Calculated properties

With r2SCAN, we obtain for Pd<sub>5</sub>Pt<sub>4</sub>Ag (P4/mmm) a sizes of spin moments (with spin-orbit coupling, Pd) of 0.00 μB, a sizes of spin moments (with spin-orbit coupling, Pt) of 0.00 μB and a net spin moment (with spin-orbit coupling) of 0.00 μB per formula unit.
Calculations on CaWF<sub>5</sub> (P2<sub>1</sub>/c) with r²SCAN+U yield a sizes of spin moments (with spin-orbit coupling, W) of 1.41 μB and a net spin moment (with spin-orbit coupling) of 2.96 μB per formula unit.
Calculations on NpP<sub>2</sub>S<sub>6</sub> (P4<sub>2</sub>/m) with r²SCAN+rVV10 yield a sizes of spin moments (with spin-orbit coupling, Np) of 2.78 μB.
Calculations on Cu6MnTaSe8 (F-43m) with r2SCAN yield a sizes of spin moments (with spin-orbit coupling, Mn) of 2.92 μB.
Calculations on Sr<sub>2</sub>BiFeO<sub>5</sub> (Cmc2<sub>1</sub>) with r²SCAN+U yield a sizes of spin moments (with spin-orbit coupling, Fe) of 3.67 μB.
Calculations on La3Y2Sn3 (P63/mcm) with r2SCAN yield a sizes of spin moments (with spin-orbit coupling, La) of 0.21 μB, a sizes of spin moments (with spin-orbit coupling, Y) of 0.24 μB and a net spin moment (with spin-orbit coupling) of 2.55 μB per formula unit.
With r²SCAN+rVV10, we obtain for CsCuPuSe<sub>3</sub> (Cmcm) a sizes of spin moments (with spin-orbit coupling, Pu) of 4.05 μB.
With r2SCAN, we obtain for K<sub>3</sub>LiIrO<sub>4</sub> (C2/c) a sizes of spin moments (with spin-orbit coupling, Ir) of 1.13 μB and a sizes of spin moments (with spin-orbit coupling, O) of 0.26 μB.
Calculations on PbCuP2O7 (P21/c) with r2SCAN yield a sizes of spin moments (with spin-orbit coupling, Cu) of 0.72 μB.
With r²SCAN+U, we obtain for CsMnPuF<sub>6</sub> (P312) a sizes of spin moments (with spin-orbit coupling, Mn) of 4.27 μB, a sizes of spin moments (with spin-orbit coupling, Pu) of 4.23 μB and a net spin moment (with spin-orbit coupling) of 0.14 μB per formula unit.
With r2SCAN, we obtain for PaMnAsO (P4/nmm) a sizes of spin moments (with spin-orbit coupling, Pa) of 0.35 μB, a sizes of spin moments (with spin-orbit coupling, Mn) of 3.51 μB and a net spin moment (with spin-orbit coupling) of 3.07 μB per formula unit.
Calculations on RbURuO<sub>6</sub> (Imma) with r2SCAN yield a sizes of spin moments (with spin-orbit coupling, Ru) of 1.28 μB.
Calculations on HfCoRh<sub>2</sub> (P4/mmm) with r2SCAN yield a sizes of spin moments (with spin-orbit coupling, Co) of 2.09 μB, a sizes of spin moments (with spin-orbit coupling, Rh) of 0.32 μB and a net spin moment (with spin-orbit coupling) of 2.43 μB per formula unit.
Calculations on Yb<sub>2</sub>TcH<sub>6</sub> (Fm-3m) with r2SCAN yield a sizes of spin moments (with spin-orbit coupling, Yb) of 0.37 μB.
With r²SCAN+U, we obtain for Eu2BiFeO7 (Imma) a sizes of spin moments (with spin-orbit coupling, Eu) of 6.01 μB, a sizes of spin moments (with spin-orbit coupling, Fe) of 3.94 μB and a net spin moment (with spin-orbit coupling) of 16.95 μB per formula unit.
With r2SCAN, we obtain for MnTa<sub>2</sub>Te<sub>4</sub> (C2/m) a sizes of spin moments (with spin-orbit coupling, Mn) of 4.27 μB.
Calculations on RbBiCo<sub>2</sub>Cl<sub>8</sub> (R-3) with r²SCAN+U+rVV10 yield a sizes of spin moments (with spin-orbit coupling, Co) of 2.55 μB.
Calculations on V<sub>2</sub>RhPt (P4/mmm) with r2SCAN yield a sizes of spin moments (with spin-orbit coupling, V) of 0.78 μB.
With r2SCAN, we obtain for PbRuF5 (C2/c) a sizes of spin moments (with spin-orbit coupling, Ru) of 0.64 μB.
Calculations on CoPtZnAl (F-43m) with r2SCAN yield a sizes of spin moments (with spin-orbit coupling, Co) of 1.45 μB.
Calculations on MnAu<sub>3</sub> (Pmmn) with r2SCAN yield a sizes of spin moments (with spin-orbit coupling, Mn) of 4.31 μB and a net spin moment (with spin-orbit coupling) of 4.47 μB per formula unit.
With r2SCAN, we obtain for Ta<sub>5</sub>Nb<sub>4</sub>Fe (P4/mmm) a sizes of spin moments (with spin-orbit coupling, Fe) of 1.94 μB.
With r2SCAN, we obtain for trigonal uranium palladium phosphide UPd2P2 (P-3m1) a sizes of spin moments (with spin-orbit coupling, U) of 1.90 μB and a net spin moment (with spin-orbit coupling) of 2.42 μB per formula unit.
Calculations on Pd3Pt12Cu (P4/mmm) with r2SCAN yield a sizes of spin moments (with spin-orbit coupling, Pd) of 0.00 μB and a net spin moment (with spin-orbit coupling) of 0.00 μB per formula unit.
With r2SCAN, we obtain for ScHfCuZn (F-43m) a sizes of spin moments (with spin-orbit coupling, Sc) of 0.21 μB, a sizes of spin moments (with spin-orbit coupling, Hf) of 0.21 μB and a net spin moment (with spin-orbit coupling) of 0.79 μB per formula unit.
Calculations on NaRa3RuO6 (R-3c) with r2SCAN yield a sizes of spin moments (with spin-orbit coupling, Ru) of 1.59 μB.
Calculations on Pb2FeO5 (Cmcm) with r²SCAN+U yield a sizes of spin moments (with spin-orbit coupling, Fe) of 3.88 μB.
With r2SCAN, we obtain for CePu2O6 (P-3m1) a sizes of spin moments (with spin-orbit coupling, Pu) of 3.51 μB and a net spin moment (with spin-orbit coupling) of 7.68 μB per formula unit.
With r2SCAN, we obtain for CsPuBS4 (P-1) a sizes of spin moments (with spin-orbit coupling, Pu) of 3.83 μB.
Calculations on Ta<sub>6</sub>Mo<sub>5</sub>Cr (Immm) with r2SCAN yield a sizes of spin moments (with spin-orbit coupling, Cr) of 2.42 μB.
With r2SCAN, we obtain for RaSrCuO<sub>3</sub> (C2/m) a sizes of spin moments (with spin-orbit coupling, Cu) of 0.43 μB.
Calculations on UIrSi<sub>3</sub> (I4mm) with r2SCAN yield a sizes of spin moments (with spin-orbit coupling, U) of 2.16 μB.